formula	symmetry	case	theory	remark	specific surface energy [J/m2]
GaAlAsSb	Cm	(010) face, slab thickness = 5.3 Å	PBEsol	-	0.3
rock-salt NpN	-	(001) face, slab thickness = 19.2 Å	PBEsol	-	1.7
Ta3C2	R-3m	(11-20) face, slab thickness = 7.8 Å	r2SCAN	-	3.6
BaSO4	Pnma	(001) face, slab thickness = 7.1 Å	r2SCAN+D3(BJ)-ATM	-	0.5
AuAg2In	P-3m1	(11-20) face, slab thickness = 9.1 Å	r2SCAN+rVV10	-	0.9
Rh2AgSn2	P4/mbm	(101) face, slab thickness = 11.4 Å	r2SCAN+D3(BJ)-ATM	-	1.5
Ca3Zn2Ga	P-3m1	(11-20) face, slab thickness = 7.7 Å	PBEsol	-	0.8
Ti4CuZn	P4/mmm	(110) face, slab thickness = 6.2 Å	r2SCAN	-	2.1
CdZn3Se2Te2	P3m1	(11-20) face, slab thickness = 6.3 Å	SevenNet-0 (machine-learned potential)	-	0.2
MgYRh	P-62m	(10-10) surface, 18.8 Å film	r2SCAN+SOC	doubtful: it includes the strain energy of another functional's geometry	1.2
Zr2N2O	I4/mmm	(100) surface, 10.0 Å film	HSE06	-	1.1
Hf2Mo3Ge4	P21/c	(010) surface, 10.2 Å film	PBEsol	-	2.0
CdSn4Te5	I4/m	(100) face, slab thickness = 19.7 Å	optB86b-vdW	doubtful: it includes the strain energy of another functional's geometry	0.4
K2LiGaAs2	Cmce	(110) surface, 9.6 Å film	r2SCAN	-	0.4
PdPt3Ge2	Pmc21	(010) surface, 15.2 Å film	PBEsol	-	1.3
CaPd2In7	I4/mmm	(100) face, slab thickness = 6.9 Å	HSE06	doubtful: it includes the strain energy of another functional's geometry	0.8